Relaxed structures from a DFT study of the reaction N-H* + N-Ti(NH2)3* → (N)2Ti(NH2)2* + NH3 (condensation; following N-H* + TiCl4 → N-TiCl3* + HCl and then N-TiCl3* + NH3 → N-TiCl2(NH2)* + HCl and then N-TiCl2(NH2)* + NH3 → N-TiCl(NH2)2* + HCl and then N-TiCl(NH2)2* + NH3 → N-Ti(NH2)3* + HCl; the grafted Ti is bonded to one NH and one NH2 of the surface) on AlN(10-10), with one NH2 on each top Al and one H on each top N

They can include metastable forms, forms that only their symmetry keeps from distorting, and reference structures, such as a clean host or a free molecule. Many lattices were held, and may come from another functional. Learned potentials proposed many of the starting structures, and made any amorphous part.

A slab (48 Al, 3 Cl, 35 H, 60 N and 1 Ti atoms), relaxed in r2SCAN+rVV10 with the first 72 atoms held:
147
Lattice="10.556 0 0 -4.6852 8.7729 0 0 0 30" pbc="T T F"
H 1.182 0.505 6
H 3.919 1.971 6
H 6.657 3.428 6
H -1.161 4.895 6
H 1.577 6.352 6
H 4.315 7.818 6
H 2.739 0.37 6.476
H 5.476 1.83 6.475
H 8.215 3.294 6.476
H 0.396 4.754 6.476
H 3.135 6.218 6.476
H 5.872 7.679 6.476
N 1.778 0.233 6.77
N 4.515 1.695 6.77
N 7.253 3.156 6.771
N -0.566 4.62 6.77
N 2.173 6.081 6.771
N 4.91 7.544 6.77
H 8.093 1.277 7.665
H 0.274 2.738 7.665
H 3.012 4.201 7.665
H 5.75 5.662 7.665
H -2.068 7.125 7.665
H 0.67 8.586 7.665
Al 1.391 0.721 8.49
Al 4.128 2.183 8.49
Al 6.866 3.645 8.49
Al -0.952 5.107 8.49
Al 1.786 6.569 8.49
Al 4.524 8.031 8.49
N 8.298 0.921 8.607
N 0.48 2.384 8.607
N 3.218 3.846 8.607
N 5.956 5.308 8.607
N -1.863 6.77 8.607
N 0.875 8.232 8.607
N 3.023 0.95 9.423
N 5.761 2.412 9.423
N -2.057 3.875 9.423
N 0.681 5.337 9.423
N 3.418 6.799 9.423
N -4.4 8.261 9.423
Al 6.633 0.752 9.457
Al 9.371 2.214 9.457
Al 1.553 3.676 9.457
Al 4.29 5.138 9.457
Al 7.028 6.6 9.457
Al -0.79 8.062 9.457
Al 0.003 0.001 11.213
N 6.924 0.212 11.232
Al 2.741 1.463 11.213
N -0.894 1.674 11.232
Al 5.479 2.925 11.213
N 1.843 3.136 11.232
Al -2.339 4.387 11.213
N 4.581 4.598 11.232
Al 0.398 5.849 11.213
N -3.237 6.06 11.232
Al 3.136 7.311 11.213
N -0.499 7.522 11.232
Al 5.278 0.001 12.131
N 1.648 0.213 12.116
Al 8.016 1.463 12.131
N 4.386 1.676 12.116
Al 0.198 2.925 12.131
N 7.124 3.138 12.116
Al 2.936 4.387 12.131
N -0.694 4.6 12.116
Al 5.673 5.849 12.131
N 2.043 6.062 12.116
Al -2.145 7.311 12.131
N 4.781 7.524 12.116
Al 1.37 0.733 13.904
N 8.294 0.942 13.917
Al 4.106 2.194 13.905
N 0.477 2.407 13.914
Al 6.846 3.659 13.903
N 3.213 3.867 13.919
Al -0.972 5.12 13.907
N 5.951 5.331 13.919
Al 1.764 6.579 13.905
N -1.866 6.792 13.918
Al 4.505 8.041 13.906
N 0.869 8.252 13.917
Al 6.648 0.728 14.807
N 3.017 0.942 14.806
Al -1.169 2.198 14.81
N 5.756 2.402 14.802
Al 1.565 3.656 14.82
N -2.066 3.869 14.802
Al 4.306 5.116 14.821
N 0.675 5.334 14.81
Al -3.512 6.581 14.822
N 3.41 6.79 14.803
Al -0.777 8.04 14.817
N -4.405 8.255 14.802
Al -0.006 0.025 16.58
N 6.92 0.203 16.603
Al 2.714 1.487 16.579
N -0.893 1.679 16.59
Al 5.473 2.955 16.573
N 1.835 3.135 16.602
Al 8.199 4.411 16.582
N 4.587 4.596 16.607
Al 0.386 5.863 16.593
N -3.234 6.067 16.607
Al 3.129 7.319 16.58
N -0.494 7.527 16.61
N 1.664 0.193 17.436
N 4.394 1.662 17.413
N 7.134 3.11 17.426
N -0.692 4.576 17.42
N 2.057 6.031 17.445
N 4.793 7.507 17.408
Al 8.029 1.449 17.489
Al 0.199 2.908 17.546
Al 2.957 4.343 17.548
Al 5.685 5.833 17.546
Al 0.599 8.769 17.491
Al -2.135 7.287 17.551
H 1.428 0.543 18.378
H 4.24 1.964 18.379
H 6.957 3.462 18.381
H -0.853 4.955 18.365
H 1.999 6.309 18.433
H 4.593 7.792 18.374
N 8.334 0.924 19.226
N -1.815 6.708 19.249
N 0.439 2.346 19.268
N 3.109 3.828 19.281
N 5.982 5.342 19.266
N 0.774 8.457 19.351
H 9.31 1.066 19.524
H 1.372 2.6 19.604
H -2.434 5.984 19.604
H 0.622 7.478 19.589
H 3.883 3.341 19.717
H 5.232 4.816 19.701
H 4.699 0.189 19.807
H 6.219 6.063 19.939
H -0.203 2.642 19.997
H 2.739 4.45 19.992
H -1.616 7.326 20.026
Ti 7.196 0.398 20.533
Cl 2.886 6.874 20.674
Cl 5.743 2.197 20.812
Cl 8.326 0.813 22.409

A slab (48 Al, 2 Cl, 37 H, 61 N and 1 Ti atoms), relaxed in r2SCAN+rVV10 with the first 72 atoms held:
149
Lattice="10.556 0 0 -4.6852 8.7729 0 0 0 30" pbc="T T F"
H 1.182 0.505 6
H 3.919 1.971 6
H 6.657 3.428 6
H -1.161 4.895 6
H 1.577 6.352 6
H 4.315 7.818 6
H 2.739 0.37 6.476
H 5.476 1.83 6.475
H 8.215 3.294 6.476
H 0.396 4.754 6.476
H 3.135 6.218 6.476
H 5.872 7.679 6.476
N 1.778 0.233 6.77
N 4.515 1.695 6.77
N 7.253 3.156 6.771
N -0.566 4.62 6.77
N 2.173 6.081 6.771
N 4.91 7.544 6.77
H 8.093 1.277 7.665
H 0.274 2.738 7.665
H 3.012 4.201 7.665
H 5.75 5.662 7.665
H -2.068 7.125 7.665
H 0.67 8.586 7.665
Al 1.391 0.721 8.49
Al 4.128 2.183 8.49
Al 6.866 3.645 8.49
Al -0.952 5.107 8.49
Al 1.786 6.569 8.49
Al 4.524 8.031 8.49
N 8.298 0.921 8.607
N 0.48 2.384 8.607
N 3.218 3.846 8.607
N 5.956 5.308 8.607
N -1.863 6.77 8.607
N 0.875 8.232 8.607
N 3.023 0.95 9.423
N 5.761 2.412 9.423
N -2.057 3.875 9.423
N 0.681 5.337 9.423
N 3.418 6.799 9.423
N -4.4 8.261 9.423
Al 6.633 0.752 9.457
Al 9.371 2.214 9.457
Al 1.553 3.676 9.457
Al 4.29 5.138 9.457
Al 7.028 6.6 9.457
Al -0.79 8.062 9.457
Al 0.003 0.001 11.213
N 6.924 0.212 11.232
Al 2.741 1.463 11.213
N -0.894 1.674 11.232
Al 5.479 2.925 11.213
N 1.843 3.136 11.232
Al -2.339 4.387 11.213
N 4.581 4.598 11.232
Al 0.398 5.849 11.213
N -3.237 6.06 11.232
Al 3.136 7.311 11.213
N -0.499 7.522 11.232
Al 5.278 0.001 12.131
N 1.648 0.213 12.116
Al 8.016 1.463 12.131
N 4.386 1.676 12.116
Al 0.198 2.925 12.131
N 7.124 3.138 12.116
Al 2.936 4.387 12.131
N -0.694 4.6 12.116
Al 5.673 5.849 12.131
N 2.043 6.062 12.116
Al -2.145 7.311 12.131
N 4.781 7.524 12.116
Al 1.37 0.732 13.903
N 8.294 0.942 13.919
Al 4.107 2.194 13.905
N 0.478 2.407 13.912
Al 6.846 3.659 13.903
N 3.213 3.869 13.917
Al -0.973 5.12 13.908
N 5.952 5.331 13.918
Al 1.763 6.58 13.905
N -1.867 6.792 13.921
Al 4.505 8.041 13.905
N 0.869 8.254 13.92
Al 6.648 0.729 14.813
N 3.016 0.941 14.801
Al -1.167 2.198 14.808
N 5.758 2.404 14.801
Al 1.565 3.659 14.815
N 8.489 3.868 14.805
Al 4.306 5.119 14.817
N 0.673 5.335 14.81
Al -3.512 6.577 14.825
N 3.409 6.792 14.803
Al -0.776 8.04 14.821
N -4.404 8.252 14.801
Al -0.006 0.02 16.576
N 6.92 0.206 16.611
Al 2.721 1.49 16.573
N -0.882 1.681 16.586
Al 5.465 2.953 16.572
N 1.837 3.14 16.594
Al -2.352 4.411 16.585
N 4.588 4.601 16.601
Al 0.381 5.865 16.593
N -3.234 6.06 16.614
Al 3.126 7.322 16.58
N -0.492 7.531 16.619
N 1.661 0.195 17.424
N 4.392 1.669 17.411
N 7.136 3.106 17.427
N -0.69 4.574 17.428
N 2.051 6.039 17.435
N 4.792 7.502 17.414
Al 5.277 0.013 17.505
Al 8.048 1.437 17.491
Al 0.211 2.914 17.538
Al 2.952 4.354 17.529
Al 5.685 5.833 17.553
Al -2.133 7.291 17.556
H 4.164 2.056 18.344
H 1.437 0.514 18.375
H 6.971 3.335 18.413
H -0.888 4.976 18.361
H 1.999 6.295 18.429
H 4.592 7.835 18.367
N 8.408 0.938 19.22
N 3.233 3.745 19.223
N 0.486 2.383 19.266
N 5.913 5.543 19.324
N -1.836 6.696 19.253
N 0.76 8.514 19.375
H 9.375 1.159 19.494
H 1.447 2.391 19.594
H 4.123 4.038 19.618
H -2.702 6.309 19.636
H 0.623 7.542 19.645
H 4.684 0.265 19.809
H 6.244 4.713 19.8
H 2.544 3.98 19.929
H -0.08 2.76 20.018
H 5.271 6.009 19.958
H -1.428 7.267 19.981
Ti 7.224 0.422 20.519
Cl 2.917 6.864 20.649
Cl 5.981 2.372 20.808
N 8.054 0.617 22.211
H 3.786 8.63 22.734
H 7.943 1.438 22.792

A slab (48 Al, 2 Cl, 37 H, 61 N and 1 Ti atoms), relaxed in r2SCAN+rVV10 with the first 72 atoms held:
149
Lattice="10.556 0 0 -4.6852 8.7729 0 0 0 30" pbc="T T F"
H 1.182 0.505 6
H 3.919 1.971 6
H 6.657 3.428 6
H -1.161 4.895 6
H 1.577 6.352 6
H 4.315 7.818 6
H 2.739 0.37 6.476
H 5.476 1.83 6.475
H 8.215 3.294 6.476
H 0.396 4.754 6.476
H 3.135 6.218 6.476
H 5.872 7.679 6.476
N 1.778 0.233 6.77
N 4.515 1.695 6.77
N 7.253 3.156 6.771
N -0.566 4.62 6.77
N 2.173 6.081 6.771
N 4.91 7.544 6.77
H 8.093 1.277 7.665
H 0.274 2.738 7.665
H 3.012 4.201 7.665
H 5.75 5.662 7.665
H -2.068 7.125 7.665
H 0.67 8.586 7.665
Al 1.391 0.721 8.49
Al 4.128 2.183 8.49
Al 6.866 3.645 8.49
Al -0.952 5.107 8.49
Al 1.786 6.569 8.49
Al 4.524 8.031 8.49
N 8.298 0.921 8.607
N 0.48 2.384 8.607
N 3.218 3.846 8.607
N 5.956 5.308 8.607
N -1.863 6.77 8.607
N 0.875 8.232 8.607
N 3.023 0.95 9.423
N 5.761 2.412 9.423
N -2.057 3.875 9.423
N 0.681 5.337 9.423
N 3.418 6.799 9.423
N -4.4 8.261 9.423
Al 6.633 0.752 9.457
Al 9.371 2.214 9.457
Al 1.553 3.676 9.457
Al 4.29 5.138 9.457
Al 7.028 6.6 9.457
Al -0.79 8.062 9.457
Al 0.003 0.001 11.213
N 6.924 0.212 11.232
Al 2.741 1.463 11.213
N -0.894 1.674 11.232
Al 5.479 2.925 11.213
N 1.843 3.136 11.232
Al -2.339 4.387 11.213
N 4.581 4.598 11.232
Al 0.398 5.849 11.213
N -3.237 6.06 11.232
Al 3.136 7.311 11.213
N -0.499 7.522 11.232
Al 5.278 0.001 12.131
N 1.648 0.213 12.116
Al 8.016 1.463 12.131
N 4.386 1.676 12.116
Al 0.198 2.925 12.131
N 7.124 3.138 12.116
Al 2.936 4.387 12.131
N -0.694 4.6 12.116
Al 5.673 5.849 12.131
N 2.043 6.062 12.116
Al -2.145 7.311 12.131
N 4.781 7.524 12.116
Al 1.369 0.731 13.903
N 8.295 0.943 13.916
Al 4.106 2.194 13.903
N 0.479 2.409 13.913
Al 6.846 3.66 13.902
N 3.212 3.869 13.92
Al -0.971 5.12 13.909
N 5.951 5.332 13.918
Al 1.764 6.58 13.907
N -1.866 6.792 13.922
Al 4.504 8.042 13.905
N 0.868 8.253 13.917
Al 6.647 0.73 14.805
N 3.015 0.939 14.798
Al -1.166 2.199 14.807
N 5.757 2.405 14.795
Al 1.566 3.658 14.822
N -2.067 3.869 14.805
Al 4.305 5.121 14.818
N 0.675 5.335 14.816
Al -3.512 6.578 14.825
N 3.408 6.793 14.805
Al -0.774 8.038 14.823
N -4.406 8.252 14.801
Al -0.008 0.02 16.577
N 6.921 0.208 16.596
Al 2.72 1.484 16.568
N -0.882 1.681 16.583
Al 5.46 2.958 16.562
N 1.839 3.136 16.606
Al -2.35 4.414 16.585
N 4.586 4.606 16.603
Al 0.385 5.863 16.602
N -3.234 6.063 16.616
Al 3.125 7.325 16.583
N -0.487 7.53 16.622
N 1.662 0.189 17.421
N 4.39 1.67 17.399
N 7.125 3.116 17.418
N -0.687 4.566 17.43
N 2.057 6.038 17.45
N 4.79 7.503 17.422
Al 5.285 0.02 17.502
Al 8.038 1.451 17.475
Al 0.209 2.904 17.549
Al 2.955 4.349 17.536
Al 5.687 5.834 17.556
Al -2.128 7.289 17.558
H 4.157 2.079 18.323
H 1.436 0.514 18.37
H 6.971 3.323 18.41
H -0.901 4.972 18.36
H 1.999 6.296 18.443
H 4.578 7.836 18.372
N 8.347 0.966 19.198
N 3.306 3.758 19.237
N -1.826 6.684 19.245
N 0.49 2.349 19.265
N 5.884 5.525 19.331
N 0.81 8.55 19.357
H 9.331 1.018 19.488
H 1.434 2.335 19.636
H 4.125 4.249 19.597
H -2.675 6.35 19.696
H 0.824 7.578 19.657
H 4.694 0.191 19.831
H 6.303 4.741 19.814
H 2.583 3.897 19.935
H -1.264 7.145 19.945
H -0.117 2.64 20.024
H 5.332 6.048 20.003
H 5.049 2.247 20.389
Ti 7.206 0.566 20.584
N 5.954 2.032 20.794
Cl 2.854 6.983 20.834
H 6.115 2.658 21.576
Cl 8.414 1.127 22.395

A slab (48 Al, 2 Cl, 37 H, 61 N and 1 Ti atoms), relaxed in r2SCAN+rVV10 with the first 72 atoms held:
149
Lattice="10.556 0 0 -4.6852 8.7729 0 0 0 30" pbc="T T F"
H 1.182 0.505 6
H 3.92 1.971 6
H 6.657 3.428 6
H -1.161 4.895 6
H 1.577 6.352 6
H 4.315 7.818 6
H 2.739 0.37 6.476
H 5.476 1.83 6.475
H 8.215 3.294 6.476
H 0.396 4.754 6.476
H 3.135 6.218 6.476
H 5.872 7.679 6.476
N 1.778 0.233 6.77
N 4.515 1.695 6.77
N 7.253 3.156 6.77
N -0.566 4.62 6.77
N 2.173 6.081 6.771
N 4.91 7.544 6.77
H 8.093 1.277 7.665
H 0.274 2.738 7.665
H 3.012 4.201 7.665
H 5.75 5.662 7.665
H -2.068 7.125 7.665
H 0.67 8.586 7.665
Al 1.391 0.721 8.49
Al 4.128 2.183 8.49
Al 6.866 3.645 8.49
Al -0.952 5.107 8.49
Al 1.786 6.569 8.49
Al 4.524 8.031 8.49
N 8.298 0.921 8.608
N 0.48 2.384 8.607
N 3.218 3.846 8.607
N 5.956 5.308 8.607
N -1.863 6.77 8.607
N 0.875 8.232 8.607
N 3.023 0.95 9.423
N 5.761 2.412 9.423
N -2.057 3.875 9.423
N 0.681 5.337 9.423
N 3.418 6.799 9.423
N -4.4 8.261 9.423
Al 6.633 0.752 9.457
Al 9.371 2.214 9.457
Al 1.553 3.676 9.457
Al 4.29 5.138 9.457
Al 7.028 6.6 9.457
Al -0.79 8.062 9.457
Al 0.003 0.001 11.213
N 6.924 0.212 11.232
Al 2.741 1.463 11.213
N -0.894 1.674 11.232
Al 5.479 2.925 11.213
N 1.844 3.136 11.232
Al -2.339 4.387 11.213
N 4.581 4.598 11.232
Al 0.398 5.849 11.213
N -3.237 6.06 11.232
Al 3.136 7.311 11.213
N -0.499 7.522 11.232
Al 5.278 0.001 12.131
N 1.648 0.214 12.116
Al 8.016 1.463 12.131
N 4.386 1.676 12.116
Al 0.198 2.925 12.131
N 7.124 3.138 12.116
Al 2.936 4.387 12.131
N -0.694 4.6 12.116
Al 5.673 5.849 12.131
N 2.043 6.062 12.116
Al -2.145 7.311 12.131
N 4.781 7.524 12.116
Al 1.37 0.732 13.904
N 8.294 0.942 13.918
Al 4.107 2.194 13.906
N 0.478 2.408 13.912
Al 6.846 3.658 13.903
N 3.214 3.868 13.918
Al -0.973 5.12 13.908
N 5.952 5.331 13.918
Al 1.763 6.581 13.905
N -1.866 6.792 13.921
Al 4.505 8.042 13.905
N 0.869 8.254 13.92
Al 6.648 0.73 14.812
N 3.015 0.941 14.802
Al -1.167 2.199 14.808
N 5.758 2.404 14.801
Al 1.565 3.659 14.815
N 8.489 3.869 14.805
Al 4.307 5.119 14.818
N 0.673 5.335 14.81
Al -3.512 6.577 14.825
N 3.409 6.792 14.802
Al -0.776 8.04 14.822
N -4.404 8.252 14.801
Al -0.007 0.021 16.576
N 6.92 0.206 16.61
Al 2.722 1.49 16.574
N -0.882 1.682 16.585
Al 5.465 2.954 16.573
N 1.838 3.139 16.595
Al -2.352 4.411 16.585
N 4.588 4.602 16.601
Al 0.382 5.865 16.594
N -3.234 6.061 16.614
Al 3.126 7.322 16.58
N -0.492 7.531 16.62
N 1.66 0.195 17.425
N 4.392 1.669 17.411
N 7.135 3.107 17.427
N -0.69 4.574 17.427
N 2.051 6.04 17.435
N 4.791 7.504 17.414
Al 5.278 0.015 17.506
Al 8.047 1.438 17.49
Al 0.211 2.915 17.538
Al 2.952 4.354 17.53
Al 5.684 5.835 17.553
Al -2.132 7.29 17.556
H 4.164 2.062 18.343
H 1.438 0.508 18.379
H 6.971 3.335 18.413
H -0.893 4.978 18.359
H 1.999 6.295 18.43
H 4.593 7.837 18.367
N 8.408 0.941 19.218
N 3.241 3.744 19.221
N 0.476 2.392 19.269
N 5.907 5.551 19.325
N -1.837 6.691 19.251
N 0.767 8.519 19.375
H 9.374 1.169 19.492
H 1.434 2.366 19.605
H 4.121 4.059 19.622
H -2.704 6.323 19.649
H 0.647 7.547 19.651
H 4.687 0.261 19.812
H 6.25 4.728 19.804
H 2.541 3.946 19.925
H -0.082 2.79 20.017
H 5.26 6.012 19.957
H -1.386 7.233 19.974
Ti 7.23 0.429 20.523
Cl 2.906 6.865 20.659
Cl 5.988 2.376 20.816
N 8.071 0.615 22.211
H 3.791 8.626 22.737
H 7.979 1.443 22.787

A slab (48 Al, 1 Cl, 39 H, 62 N and 1 Ti atoms), relaxed in r2SCAN+rVV10 with the first 72 atoms held:
151
Lattice="10.556 0 0 -4.6852 8.7729 0 0 0 30" pbc="T T F"
H 1.182 0.505 6
H 3.92 1.971 6
H 6.657 3.428 6
H -1.161 4.895 6
H 1.577 6.352 6
H 4.315 7.818 6
H 2.739 0.37 6.476
H 5.476 1.83 6.475
H 8.215 3.294 6.476
H 0.396 4.754 6.476
H 3.135 6.218 6.476
H 5.872 7.679 6.476
N 1.778 0.233 6.77
N 4.515 1.695 6.77
N 7.253 3.156 6.77
N -0.566 4.62 6.77
N 2.173 6.081 6.771
N 4.91 7.544 6.77
H 8.093 1.277 7.665
H 0.274 2.738 7.665
H 3.012 4.201 7.665
H 5.75 5.662 7.665
H -2.068 7.125 7.665
H 0.67 8.586 7.665
Al 1.391 0.721 8.49
Al 4.128 2.183 8.49
Al 6.866 3.645 8.49
Al -0.952 5.107 8.49
Al 1.786 6.569 8.49
Al 4.524 8.031 8.49
N 8.298 0.921 8.608
N 0.48 2.384 8.607
N 3.218 3.846 8.607
N 5.956 5.308 8.607
N -1.863 6.77 8.607
N 0.875 8.232 8.607
N 3.023 0.95 9.423
N 5.761 2.412 9.423
N -2.057 3.875 9.423
N 0.681 5.337 9.423
N 3.418 6.799 9.423
N -4.4 8.261 9.423
Al 6.633 0.752 9.457
Al 9.371 2.214 9.457
Al 1.553 3.676 9.457
Al 4.29 5.138 9.457
Al 7.028 6.6 9.457
Al -0.79 8.062 9.457
Al 0.003 0.001 11.213
N 6.924 0.212 11.232
Al 2.741 1.463 11.213
N -0.894 1.674 11.232
Al 5.479 2.925 11.213
N 1.844 3.136 11.232
Al -2.339 4.387 11.213
N 4.581 4.598 11.232
Al 0.398 5.849 11.213
N -3.237 6.06 11.232
Al 3.136 7.311 11.213
N -0.499 7.522 11.232
Al 5.278 0.001 12.131
N 1.648 0.214 12.116
Al 8.016 1.463 12.131
N 4.386 1.676 12.116
Al 0.198 2.925 12.131
N 7.124 3.138 12.116
Al 2.936 4.387 12.131
N -0.694 4.6 12.116
Al 5.673 5.849 12.131
N 2.043 6.062 12.116
Al -2.145 7.311 12.131
N 4.781 7.524 12.116
Al 1.369 0.731 13.906
N 8.294 0.943 13.919
Al 4.106 2.192 13.904
N 0.479 2.407 13.913
Al 6.846 3.657 13.902
N 3.213 3.868 13.916
Al -0.971 5.121 13.905
N 5.952 5.331 13.917
Al 1.764 6.58 13.907
N -1.866 6.793 13.921
Al 4.503 8.044 13.905
N 0.87 8.253 13.923
Al 6.65 0.729 14.819
N 3.017 0.938 14.803
Al -1.165 2.197 14.812
N 5.755 2.4 14.793
Al 1.567 3.656 14.815
N -2.062 3.87 14.795
Al 4.305 5.121 14.814
N 0.673 5.333 14.814
Al -3.514 6.582 14.82
N 3.409 6.795 14.805
Al -0.774 8.037 14.825
N -4.409 8.254 14.804
Al 10.541 0.018 16.584
N 6.929 0.211 16.622
Al 2.718 1.484 16.576
N -0.882 1.681 16.592
Al 5.463 2.951 16.562
N 1.84 3.137 16.594
Al -2.357 4.415 16.565
N 4.587 4.601 16.592
Al 0.39 5.862 16.596
N -3.231 6.071 16.608
Al 3.128 7.323 16.586
N -0.49 7.522 16.627
N 1.654 0.19 17.426
N 4.392 1.661 17.411
N 7.13 3.119 17.388
N -0.696 4.574 17.428
N 2.056 6.03 17.436
N 4.79 7.495 17.429
Al 5.286 0.009 17.511
Al 8.046 1.468 17.515
Al 0.216 2.904 17.54
Al 2.96 4.349 17.524
Al 5.689 5.82 17.542
Al -2.134 7.299 17.551
H 6.925 3.445 18.341
H 1.441 0.561 18.365
H 4.198 2.019 18.36
H -0.909 4.879 18.384
H 2.046 6.298 18.431
H 4.581 7.782 18.395
N 3.289 3.785 19.23
N 8.379 1.104 19.271
N 0.586 2.403 19.252
N 6.018 5.283 19.26
N -1.882 6.835 19.3
N 0.774 8.485 19.371
H 9.365 1.103 19.535
H 4.26 3.91 19.508
H 1.539 2.584 19.562
H 6.958 5.487 19.591
H 0.89 7.511 19.64
H 4.58 0.021 19.785
H -0.988 6.728 19.755
H -0.036 2.61 20.024
H 2.751 4.233 19.966
H 5.367 5.606 19.972
H -2.54 7.134 20.01
H 6.232 3.163 20.29
Ti 7.08 0.631 20.505
Cl 3.036 6.932 20.519
N 6.032 2.227 20.639
H 5.169 2.28 21.173
N 7.671 0.575 22.317
H 3.412 8.54 22.749
H 7.548 1.327 22.98

A slab (48 Al, 1 Cl, 39 H, 62 N and 1 Ti atoms), relaxed in r2SCAN+rVV10 with the first 72 atoms held:
151
Lattice="10.556 0 0 -4.6852 8.7729 0 0 0 30" pbc="T T F"
H 1.182 0.505 6
H 3.92 1.971 6
H 6.657 3.428 6
H -1.161 4.895 6
H 1.577 6.352 6
H 4.315 7.818 6
H 2.739 0.37 6.476
H 5.476 1.83 6.475
H 8.215 3.294 6.476
H 0.396 4.754 6.476
H 3.135 6.218 6.476
H 5.872 7.679 6.476
N 1.778 0.233 6.77
N 4.515 1.695 6.77
N 7.253 3.156 6.77
N -0.566 4.62 6.77
N 2.173 6.081 6.771
N 4.91 7.544 6.77
H 8.093 1.277 7.665
H 0.274 2.738 7.665
H 3.012 4.201 7.665
H 5.75 5.662 7.665
H -2.068 7.125 7.665
H 0.67 8.586 7.665
Al 1.391 0.721 8.49
Al 4.128 2.183 8.49
Al 6.866 3.645 8.49
Al -0.952 5.107 8.49
Al 1.786 6.569 8.49
Al 4.524 8.031 8.49
N 8.298 0.921 8.608
N 0.48 2.384 8.607
N 3.218 3.846 8.607
N 5.956 5.308 8.607
N -1.863 6.77 8.607
N 0.875 8.232 8.607
N 3.023 0.95 9.423
N 5.761 2.412 9.423
N -2.057 3.875 9.423
N 0.681 5.337 9.423
N 3.418 6.799 9.423
N -4.4 8.261 9.423
Al 6.633 0.752 9.457
Al 9.371 2.214 9.457
Al 1.553 3.676 9.457
Al 4.29 5.138 9.457
Al 7.028 6.6 9.457
Al -0.79 8.062 9.457
Al 0.003 0.001 11.213
N 6.924 0.212 11.232
Al 2.741 1.463 11.213
N -0.894 1.674 11.232
Al 5.479 2.925 11.213
N 1.844 3.136 11.232
Al -2.339 4.387 11.213
N 4.581 4.598 11.232
Al 0.398 5.849 11.213
N -3.237 6.06 11.232
Al 3.136 7.311 11.213
N -0.499 7.522 11.232
Al 5.278 0.001 12.131
N 1.648 0.214 12.116
Al 8.016 1.463 12.131
N 4.386 1.676 12.116
Al 0.198 2.925 12.131
N 7.124 3.138 12.116
Al 2.936 4.387 12.131
N -0.694 4.6 12.116
Al 5.673 5.849 12.131
N 2.043 6.062 12.116
Al -2.145 7.311 12.131
N 4.781 7.524 12.116
Al 1.371 0.735 13.901
N 8.293 0.941 13.919
Al 4.109 2.195 13.907
N 0.477 2.409 13.912
Al 6.846 3.659 13.905
N 3.215 3.869 13.921
Al -0.973 5.12 13.909
N 5.95 5.329 13.92
Al 1.764 6.58 13.905
N -1.867 6.791 13.919
Al 4.505 8.041 13.904
N 0.869 8.255 13.919
Al 6.647 0.731 14.815
N 3.015 0.944 14.802
Al -1.169 2.2 14.807
N 5.758 2.406 14.806
Al 1.565 3.66 14.816
N 8.488 3.87 14.808
Al 4.308 5.115 14.827
N 0.673 5.336 14.81
Al -3.512 6.577 14.822
N 3.41 6.789 14.799
Al -0.778 8.041 14.816
N -4.4 8.253 14.792
Al -0.003 0.027 16.561
N 6.913 0.205 16.613
Al 2.721 1.497 16.574
N -0.883 1.683 16.581
Al 5.475 2.948 16.583
N 1.835 3.145 16.598
Al 8.2 4.406 16.592
N 4.591 4.596 16.622
Al 0.384 5.869 16.593
N 7.317 6.058 16.613
Al 3.125 7.324 16.572
N -0.501 7.528 16.609
N 1.662 0.196 17.423
N 4.389 1.67 17.41
N 7.146 3.096 17.439
N -0.689 4.577 17.428
N 2.051 6.048 17.437
N 4.799 7.508 17.387
Al 5.264 0.009 17.498
Al 8.054 1.422 17.508
Al 0.207 2.911 17.534
Al 2.945 4.362 17.541
Al -2.139 7.29 17.543
Al 5.675 5.843 17.554
H 4.577 7.893 18.319
H 1.425 0.528 18.368
H 4.188 2.036 18.355
H 6.973 3.317 18.429
H -0.859 4.96 18.37
H 2.021 6.337 18.43
N 8.437 0.811 19.195
N 0.47 2.371 19.261
N 3.149 3.769 19.25
N 5.806 5.538 19.335
N -1.839 6.705 19.252
N 0.668 8.458 19.363
H 9.368 1.106 19.508
H 1.425 2.406 19.605
H -2.582 6.092 19.581
H 0.399 7.498 19.576
H 4.014 3.999 19.725
H 4.662 0.292 19.805
H 5.946 4.669 19.838
H 2.406 3.991 19.903
H -0.13 2.693 20.013
H 5.93 6.302 19.987
H 3.74 6.55 20
H -1.64 7.34 20.015
Ti 7.195 0.157 20.406
N 2.923 7.034 20.372
Cl 5.981 2.337 20.611
H 2.481 6.401 21.034
N 7.627 0.377 22.249
H 7.384 1.209 22.77
H 3.417 8.475 22.83
